With r2SCAN+rVV10, we obtain for La2ScSb2 (space group P4/mbm) an energy of formation of -1.15 eV/atom. Calculations on CuBaTeO6 (space group P312, no. 149) with r2SCAN yield a bulk modulus of 93 GPa.